At the hybrid DFT (HSE06) level, ordered Cd0.5Zn0.5SiP2 [I-4] shows a computed VBM–CBM gap of 2.1 eV.
At the RPBE level, Pr3Au5In [Amm2] shows a hydrogen adsorption energy calculated with the RPBE functional of -0.27 eV, an oxygen adsorption energy calculated with the RPBE functional of -1.46 eV and a DFT-RPBE ΔΔE_ads(H − O) of 1.19 eV.
According to r²SCANh, Nb3Sb2Te5 [I-43m] has a V/N of 24 A^3/atom.
According to r²SCAN+U, Li12Fe4NbO3(HPO4)3(PO4)4(OH) [P1] has a bulk modulus K of 74 GPa.
At the DFT (r2SCAN) level, Sc7In8RuF48 [R-3] shows an E_f of -3.4 eV/atom.
At the DFT (r2SCAN) level, Cu3Au-type TiIr3 shows a minimum site-exchange energy of two unlike atoms of 2.39 eV.
At the DFT (r2SCAN) level, Y2Pd5Zn5 [Pmmm] shows a shear modulus of elasticity of 45 GPa and an elastic modulus of 121 GPa.
At the the study of a defect in DD-RSH-CAM (in r²SCAN+rVV10's lattice) level, a tellurium vacancy in ordered Mg0.25Hg0.75Te [P-43m] shows a depth of the deepest anion vacancy level from the nearest band edge (DD-RSH-CAM) of 0.31 eV and a donor ionisation energy EC − ED calculated with DD-RSH-CAM of 0.31 eV.
Measurements on BaCrO4 (Pnma) find a density of 4.5 g/cm³ (hashemite). At the DFT (r2SCAN) level, BaCrO4 [Pnma] shows a theoretical density of 4.55 g/cc, a formation energy with respect to competing phases of -177 meV per atom and a cohesive energy of the solid of 5.40 eV/atom.
At the DFT (r2SCAN) level, the (121) surface of CsAsTeO6 [Imma] (remark: may be polar) shows a γ_surf of 0.9 J/m2.
According to DFT (r2SCAN), PbMgO3 [R3c] has an εs of 14.
At the DFT (r2SCAN) level, AgC3ON3 [Pbca] shows a shear modulus of elasticity of 6 GPa and an elastic modulus of 15 GPa.
At the PBEsol, at the ground state's structure level, Gd(OH)2Cl [P21/m] shows a predicted Ce³⁺ 5d level position below the host CBM of 0.46 eV.
At the r²SCAN+rVV10 level, WB4 [P63/mmc] shows a computed VBM–CBM gap of 0.0 eV.
According to DFT (r2SCAN), Hf6CN2 [C2/m] has an E_f of -1.1 eV/atom.
According to DFT (r2SCAN), the YPd4Si2 (2 1 1) surface [P42/mnm] has a workfunction of 4.3 eV.